First-principles data

When Ti[N(CH3)2]4 adsorbed on the clean (110) surface of Ta (molecular adsorption, coverage 0.81 nm⁻²) is calculated with rev-vdW-DF2, the shortest bond from adsorbate N to surface Ta is 2.22 Å.